Rh2TiGa intermetallic [I4/mmm]; r2SCAN; real dielectric function ε_1(633 nm): 16; ε″(633 nm): 23